Simulation summary

crystal  symmetry  case  functional  remark  result
Hf<sub>2</sub>NiGeSi  -  (010)-oriented slab, around 8 Å in thickness, indices relative to the ordered structure's axes  SOGGA  -  D(E) averaged from about 0.2 eV below to about 0.2 eV above E<sub>F</sub> 0.767 states/eV per atom
chalcopyrite GaAlAs<sub>2</sub>  -  (110)-oriented surface, film 6.0 angstroms in thickness  HISS+SOC  -  CBM depth below vacuum 4.76 eV
Ti<sub>2</sub>Nb<sub>4</sub>N<sub>3</sub>  Cm, No. 8  W<sub>Nb</sub> (site 3 of 3), 1 out of 12  r²SCAN  -  a-axis lattice constant 5.263 Å; lattice parameter b 9.060 Å; c lattice constant 4.880 Å; mean dopant-site bond length (CN = 3) 2.119 Å; per-atom volume change ΔV/V<sub>0</sub> -0.729 %
Ag4Cl3Br  I-42m  Se substituting for Cl (site 2 of 2), 1 in 12  r2SCAN+D3(BJ)-ATM  doubtful: it includes the strain energy of another functional's geometry  substitution energy 1.70 eV
Ag<sub>4</sub>CuAl<sub>3</sub>  P2/m, No. 10  (110)-oriented surface, film 9.8 angstroms in thickness  DFT-LDA  -  D(E) averaged from about 0.2 eV below to about 0.2 eV above E<sub>F</sub> 0.292 states/eV per atom
Sc<sub>5</sub>IrZn<sub>4</sub>  P4/mmm, No. 123  -  r2SCAN+rVV10  -  enthalpy of formation -0.57 eV per atom
Rb<sub>2</sub>FeSe<sub>2</sub>O<sub>6</sub>  R-3m, No. 166  -  HSE  doubtful  computed largest eigenvalue gap in the neighborhood of the Fermi level 3.808 eV
ScMnGe  P4/nmm, No. 129  (001)-oriented surface, film 20.2 angstroms in thickness  optB86b-vdW  -  net magnetic moment μ 0.70 μ_B/atom